{"formula": "Ca8Cu3Ag", "sg": "P422, #89", "xc": "DFT-r2SCAN", "remark": "without LO-TO splitting", "highest-frequency Γ mode without LO–TO splitting [cm^-1]": 193}
{"formula": "In4AlAsSb4", "sg": "R3m, #160", "xc": "PET-MAD-S 1.6+D3(BJ) (machine-learned potential)", "remark": "without LO-TO splitting", "highest-frequency Γ mode without LO–TO splitting [cm^-1]": 315}
{"formula": "TaNb2", "sg": "Cmcm", "xc": "DFT-HSE06", "remark": "without LO-TO splitting", "highest-frequency Γ mode without LO–TO splitting [cm^-1]": 199}
{"formula": "Fe2Co", "sg": "I4/mmm, #139", "case": "P = 4 GPa", "xc": "MEAM (force field)", "remark": "without LO-TO splitting", "highest-frequency Γ mode without LO–TO splitting [cm^-1]": 298}
{"formula": "Ir4PdAuZn6", "sg": "I4/mmm, #139", "case": "+2% axial strain in the [001] direction", "xc": "PET-MAD-S 1.6 (machine-learned potential)", "remark": "without LO-TO splitting", "highest-frequency Γ mode without LO–TO splitting [cm^-1]": 230}
{"formula": "BaPb3S4", "sg": "Cmmm, #65", "xc": "DFT-PBEsol", "remark": "without LO-TO splitting", "highest-frequency Γ mode without LO–TO splitting [cm^-1]": 249}
{"formula": "ZrTaSi", "sg": "I4/mmm, #139", "case": "under +3% shear between [001] and [100]", "xc": "DFT-PBEsol", "remark": "without LO-TO splitting", "highest-frequency Γ mode without LO–TO splitting [cm^-1]": 356}
{"formula": "Sc2HfCu", "sg": "P4/mmm, #123", "case": "-0.5% axial strain in the [001] direction", "xc": "BEEF-vdW", "remark": "without LO-TO splitting", "highest-frequency Γ mode without LO–TO splitting [cm^-1]": 182}
{"formula": "YGe2TaO8", "sg": "I-4", "xc": "DFT-PBEsol", "remark": "without LO-TO splitting", "highest-frequency Γ mode without LO–TO splitting [cm^-1]": 774}
{"formula": "NaBaSeF", "sg": "P4/nmm, #129", "case": "at the lattice parameters of NaBaTeF", "xc": "DFT-r2SCAN", "remark": "without LO-TO splitting", "highest-frequency Γ mode without LO–TO splitting [cm^-1]": 254}
{"formula": "SrCa2F6", "sg": "P-31m, #162", "xc": "r2SCAN+D3(BJ)", "remark": "without LO-TO splitting", "highest-frequency Γ mode without LO–TO splitting [cm^-1]": 399}
{"formula": "InAlSb2", "sg": "P-4m2, #115", "case": "ε_biax = +1.6% in the (001) plane", "xc": "PET-MAD-S 1.6+D3(BJ) (machine-learned potential)", "remark": "without LO-TO splitting", "highest-frequency Γ mode without LO–TO splitting [cm^-1]": 316}